Simulation summary

| crystal | space group | case | method | remark | result |
|---|---|---|---|---|---|
| the second transition state in the aqueous cleavage of the Ge-Ge bond of Ge(OGeH3)(GeH3)2-GeH3 (a cluster model of germanium under its native oxide) by water | - | 3 further explicit waters, in pure water, associative path; at this point: Ge-Ge breaks | B3LYP-D4/C-PCM | - | Ge–Ge(leaving group) distance 3.333 angstrom; imaginary frequency magnitude 45 cm^-1 |
| the gas-phase protolysis VOCl3 + HCOOH → VO(HCOO)Cl2 + HCl | - | - | transition-state theory with Eckart tunneling on CCSD(T)//ωB97X-D3(BJ) | the same calculation in ωB97M-V missed its lab check on rates; its basis overbinds saddles with such heavy atoms, so the barrier is probably too low | base-10 logarithm of the limiting high-pressure rate constant k∞ in cm³ molecule⁻¹ s⁻¹ at 100 °C -19.3; base-10 logarithm of the limiting high-pressure rate constant k∞ in cm³ molecule⁻¹ s⁻¹ at 200 °C -18.3; base-10 logarithm of the limiting high-pressure rate constant k∞ in cm³ molecule⁻¹ s⁻¹ at 300 °C -17.6; base-10 logarithm of the limiting high-pressure rate constant k∞ in cm³ molecule⁻¹ s⁻¹ at 400 °C -17.1 |
| zinc-blende InP | F-43m | N on P's site next to O on P's site, charge 0, spin 1/2, about Cs symmetry, nucleus: P with 4 In at 2.56 Å, 6.55 Å from the atom with the most spin, mean of 2 alike | r2SCAN on HSE06 geometries | - | spin-up minus spin-down electron count in the atom's Voronoi cell 0.013 electrons |
| gas-phase protolysis MnCp2 + PH3 → Mn(PH2)Cp + CpH | - | - | PBE0-D3(BJ)//ωB97X-D3(BJ) | the same calculation in ωB97M-V missed its lab check on activation energies; a ground state's spin is unsure | activation enthalpy at 298 K (from separated reactants, sextet path) 68.4 kJ/mol |